Simulation summary

Compound, Symmetry, Case, Method, Remark, Result
Mg4ZnO5, "C2/m, monoclinic", "Cl_O defect, site 4i at 0.4 0 0.1, in the growth that favours it most", r2SCAN with HSE06 band edges, further charges may be stable, ΔE_f(q = +1) with the Fermi energy at the VBM -0.12 eV
LiBeP, P4/nmm, "(101) surface, ending in Li over Be, from the bulk band edges", DFT-r2SCAN, -, valence band maximum below the vacuum level 3.5 eV
AgCuHgSiS4, "I-4, tetragonal", "(001) facet, terminated by Cu (out of AgCu), with 2 S beneath, from the bulk band edges", DFT-r2SCAN, -, CBM depth below vacuum 4.6 eV
sillimanite (Al2SiO5), "Pnma, orthorhombic", Si_i defect, r2SCAN with HSE06 band edges, -, (+4/+3) charge transition level above the VBM 2.57 eV; (+4/+3) charge transition level below the CBM 4.50 eV; (+1/0) charge transition level above the VBM 4.60 eV; (+1/0) charge transition level below the CBM 2.47 eV; (0/−3) charge transition level above the VBM 6.34 eV; (0/−3) charge transition level below the CBM 0.73 eV
Hf6N5, C2/m, "(001) surface, ending in half a plane of N over 3 Hf", DFT-r2SCAN, -, work function Φ 4.7 eV
K3OI, Pm-3m, O vacancy, r2SCAN+rVV10 with HSE06 band edges, further charges may be stable, unpaired electron number in the q = +2 state 0.00; unpaired electron number in the q = +1 state 1; unpaired electron number in the q = 0 state 0.00
chalcopyrite InAlAs2, -, V_Al defect, r2SCAN+rVV10 with HSE06 band edges, further charges may be stable, photoluminescence linewidth at 300 K for recombination of a conduction-band electron with the defect in charge state -1 0.20 eV
Ba3Sc2O7, I4/mmm, "(101) surface, ending in half a plane of Ba over O, Ba and O", DFT-r2SCAN, -, atom-projected moment m of the O atoms closest to the surface 0.58 μB
Ni5Pt3, "Cmmm, orthorhombic", "(001) facet, Ni2Pt2-terminated, with Ni3Pt beneath", DFT-r2SCAN, -, work function Φ 5.3 eV
double perovskite Ca3TeO6, -, "(010) facet, O-terminated, with O and CaO beneath, from the bulk band edges", DFT-HSE06, -, valence band maximum below the vacuum level 7.8 eV
ZnBeSe2, "I-42d, tetragonal", "Al_Zn defect, in the growth that favours it most", r2SCAN with HSE06 band edges, -, formation energy (E_F = E_g/2) 0.28 eV
YPdAu2, Pmmn, "(001) surface, ending in 2 Au over Pd", DFT-r2SCAN, -, work function Φ 4.5 eV
C4H14Br4N2Pb, "P-1, triclinic", "(112) facet, terminated by 2 Br, with H7Br beneath, from the bulk band edges", DFT-HSE06, -, valence band maximum below the vacuum level 6.2 eV
YV2Al20, "Fd-3m, cubic", "Vac_Y^0 defect, Y-rich", DFT-r2SCAN, -, E_form 2.4 eV
Dy3CuGeSe7, "P63, hexagonal", "V_Ge defect, in the growth that favours it most", r2SCAN with HSE06 band edges, further charges may be stable, ΔE_f(q = +2) with the Fermi energy at the VBM 1.72 eV; ΔE_f(q = +1) with the Fermi energy at the VBM 2.37 eV; ΔE_f(q = 0) with the Fermi energy at the VBM 3.26 eV; ΔE_f(q = -2) with the Fermi energy at the VBM 5.05 eV; ΔE_f(q = -3) with the Fermi energy at the VBM 6.48 eV; ΔE_f(q = -4) with the Fermi energy at the VBM 7.80 eV
CdSnSbP, "Cc, monoclinic", "Sb_P defect, in the growth that favours it most", r2SCAN+rVV10 with HSE06 band edges, -, ΔE_f(q = +1) with the Fermi energy at the VBM 0.40 eV; ΔE_f(q = 0) with the Fermi energy at the VBM 0.12 eV
Ca3As2, "P-3m1, trigonal", "(10-10) facet, terminated by half a plane of Ca, with CaAs beneath", r2SCAN+rVV10, -, lowest empty surface level below the bottom of the conduction band 0.47 eV; direction-averaged surface stress (tensile positive) 0.1 N/m
Zr3IrS, "Cmcm, orthorhombic", "(100) facet, Zr3IrS-terminated, with Zr3IrS beneath", DFT-r2SCAN, -, work function Φ 3.4 eV
ZrAg2, "I4/mmm, tetragonal", "(101) facet, Zr-terminated, with Ag beneath and, on the other side, Ag-terminated, with Ag beneath", DFT-r2SCAN, -, surface energy γ̄ (mean of top and bottom surfaces) 1.69 J/m^2; mean tensile surface stress averaged over in-plane directions 1.3 N/m
CaGeSiO5, "C2/c, monoclinic", -, r2SCAN with HSE06 band edges, -, p-type Fermi-level pinning energy relative to the valence band maximum 1.33 eV; n-type Fermi-level limit below the conduction band edge 1.17 eV
Cd2SnSiAs4, "I-4, tetragonal", hole self-trapping, r2SCAN+rVV10, no self-trapped carrier was found, E_trap 0.00 eV
tetragonal Gd2Mo3O12, -, -, DFT-r2SCAN, -, net magnetization 0.0 Bohr magnetons per atom
Ca6FeN5, "P63/mcm, hexagonal", "(10-12) facet, Ca-terminated, with N, Ca, N, Ca and Fe beneath", DFT-r2SCAN, -, surface energy σ 0.8 J/m^2
AgMg2GaS4, I-42m, "(001) surface, ending in half a plane of Mg over 2 S", DFT-r2SCAN, -, "Mg surface-atom displacement along the outward normal, referenced to the slab center -1.99 Å"